DFT results

compound & space group & system & theory & result \\
\hline
AuPtFe$_6$ & P4/mmm & Au$_{Fe}^{×}$ (next to 8 Fe and 4 Pt), 32-atom cell & r2SCAN+rVV10 & density of states within about 0.4 eV of the Fermi level 0.730 states/eV per atom; spin polarisation near the Fermi level -65.72 %; net spin moment of the cell 67.81 μB; largest spin moment on one atom 2.989 μB \\
Al$_2$NiRu & P4mm & - & DFT-PBE & density of states within about 0.4 eV of the Fermi level 0.463 states/eV per atom \\
NiPd$_2$PtSi$_4$ & Pm & Pd$_{Pt}^{×}$ (site 1 of 2), 32-atom cell & vdW-DF2 & density of states within about 0.4 eV of the Fermi level 0.277 states/eV per atom \\
W2NbCrN4 & P3m1 & S substituting for N (site 6 of 8), 12.5% S & rev-vdW-DF2 & density of states within about 0.4 eV of the Fermi level 0.532 states/eV per atom \\